crystal; space group; case; method; remark; reduction in lattice thermal conductivity at 300 K [%]; extra thermal resistivity at T = 300 K [m K/kW]
4H-SiC; P63mc; Er on Si's site, 4H polytype, quasi-cubic (k) Si site, charge +1, 2 unpaired electrons, no free-carrier scattering, 1e20 defects/cm³, averaged over directions; PBEsol (partly with r²SCAN force constants) + T-matrix and Boltzmann transport; "the same calculation in r2SCAN missed its lab check on dopants that give free carriers; the defect's scattering is probably a little low; leaves out scattering by the defect's spin or reorientation; rough, as its electronic state depends on the k-points; sensitive to a small gap between the defect's levels"; 73; 6.2